Q: What does rSCAN give for a neutral vacancy on the Sn sublattice (V_Sn) (next to 4 Si) in Sn2GeSi5 in Amm2 (periodic cell with 32 atoms) (remark: doubtful: the cell, or its vacuum, may be too small for this result)?
A: The calculated gap between filled and empty levels is 0.177 eV.